Simulation summary

Ca2HgSb (Amm2) | r2SCAN+rVV10 | mass density: 5.80 g/cm³ | energy relative to competing phases: 36 meV atom⁻¹ | cohesive energy per atom: 2.92 eV/atom | N(E$_{F}$): 0.22 per eV per atom
Br$_{8}$K$_{6}$Sr(110) surface (Fm$\bar{3}$m, no. 225) | r²SCAN | surface energy per unit area: 0.2 J m-2